Calculated properties

Within DFT-r2SCAN, SnLaGe [Cmcm] is found to have an imaginary dielectric function ε2 (interband only) at 0.5 eV of 49, an imaginary dielectric function ε2 (interband only) at 0.75 eV of 37, an imaginary dielectric function ε2 (interband only) at 1 eV of 37, an imaginary dielectric function ε2 (interband only) at 1.25 eV of 34, an imaginary dielectric function ε2 (interband only) at 1.5 eV of 29 and an imaginary dielectric function ε2 (interband only) at 2 eV of 17.
Within DFT-r2SCAN, Sn5Ca [Cmmm] is found to have an imaginary dielectric function ε2 (interband only) at 0.5 eV of 158, an imaginary dielectric function ε2 (interband only) at 0.75 eV of 101, an imaginary dielectric function ε2 (interband only) at 1 eV of 58, an imaginary dielectric function ε2 (interband only) at 1.25 eV of 46, an imaginary dielectric function ε2 (interband only) at 1.5 eV of 33 and an imaginary dielectric function ε2 (interband only) at 2 eV of 19.
SnCoLa4Sb [Cmcm] was studied in DFT-r2SCAN, where its imaginary dielectric function ε2 (interband only) at 3 eV equals 12 and its imaginary dielectric function ε2 (interband only) at 5 eV equals 9.2.
Within DFT-r2SCAN, La2Pt4CuZn3 [P-4m2] is found to have an imaginary dielectric function ε2 (interband only) at 3 eV of 13 and an imaginary dielectric function ε2 (interband only) at 5 eV of 6.8.